According to HSE06 (partly with r2SCAN force constants) + T-matrix and Boltzmann transport, the Zn_Si defect in c-silicon (neutral, 2 unpaired electrons, 1e20 defects/cm³) (remark: the same calculation in r2SCAN missed its lab check; leaves out scattering by the defect's spin or reorientation; rough, as its electronic state depends on the k-points) has a reduction of the lattice thermal conductivity at 300 K of 59 % and an added thermal resistivity at 300 K of 8.4 m K/kW.
According to hybrid DFT (HSE06), an O vacancy near the interface of amorphous HfO2 on amorphous SiO2 (0.3 Å into the amorphous HfO2 from interface 1, at a site bonded to 1 Hf + 1 Si) (remark: one site in one model; a lower structure may be missing; this method missed its lab check) has an effective correlation energy U (charge +1) of -1.66 eV.
At the LAK on r2SCAN geometries level, an O atom (neighbours Zn at 1.84 Å (which has 4 O), Ga at 1.92 Å (5 O), Ga at 1.93 Å (5 O); 2.4 Å from the defect) at interstitial H (charge -1; as H on metal; nearest metals Ga at 1.6 Å, Ga at 2.5 Å, In at 2.7 Å, Ga at 2.9 Å and Ga at 3.4 Å) in amorphous In-Ga-Zn oxide (In:Ga:Zn = 1:4:1) (remark: such values missed their lab check; a learned potential made the glass; usually not the lowest form at this charge) shows a quadrupole coupling C_Q of ¹⁷O of 5.01 MHz and a field-gradient asymmetry η of 0.23.
At the r2SCAN+rVV10 on rescaled rev-vdW-DF2 geometries level, the In_Ni defect 3.8 Å beneath the Si-terminated (111) surface of NiSi2 (remark: the same calculation in rev-vdW-DF2 missed its lab check on pure metals; metastable, as a structure with a displaced host atom lies over 1 eV lower) shows a substitution energy (In taken from gaseous InH3 minus 3/2 H2, Ni returned to ferromagnetic solid Ni) of 3.53 eV.
According to r2SCAN+rVV10, the reaction O-H* + MoOCl4 → O-MoOCl3* + HCl on hydroxylated m-ZrO2(-111) surface (4.5 bridging OH/nm²) (1.33 nm² cell) (remark: this method missed its lab check on barriers; a lower path may exist) has a transition-state energy (relative to the separated reactants) of -2.01 eV.
According to DFT (r2SCAN), an O atom (bonded to 3 Ga; 3.94 Å from the defect) at interstitial H (charge +1; as a hydroxyl; nearest metals Zn at 2.4 Å, Ga at 2.6 Å, Ga at 2.6 Å, Zn at 2.8 Å and Zn at 2.8 Å) in amorphous Ga-Zn-O with Ga:Zn = 5:1 (remark: not checked against measurements; a learned potential made the glass; without the cell's charged background, about 0.2 eV higher per unit of positive charge; with the core hole its sign may differ) has an initial-state O 1s binding-energy shift (relative to its element's mean in the defect-free film) of 0.02 eV and an initial-state O 1s binding-energy shift (relative to the same atom without the defect) of 0.03 eV.
According to r2SCAN on HSE06 geometries, the C_B defect in boron nitride [F-43m, no. 216] (charge 0, spin 1/2, about C3v symmetry, nucleus: N with 4 B at 1.55 to 1.56 Å, 3.75 Å from the atom with the most spin, mean of 3 alike) (remark: this charge is never the stable one) has a quadrupole coupling eQVzz/h of ¹⁴N of 0.06 MHz and a net spin on the atom (in its Voronoi cell) of 0.006 electrons.
At the LAK on r2SCAN geometries level, an O atom (bonded to 3 In and 1 Zn; 2.81 Å from the defect) at an O vacancy (charge 0; the missing O was bonded to 3 In and 1 Zn; nearest metals Zn at 1.8 Å, In at 2.0 Å, In at 2.5 Å, In at 2.7 Å and Zn at 2.8 Å) in amorphous In-Zn oxide (In:Zn = 1:1) (remark: such values missed their lab check; a learned potential made the glass) shows a quadrupole coupling C_Q of ¹⁷O of 2.95 MHz.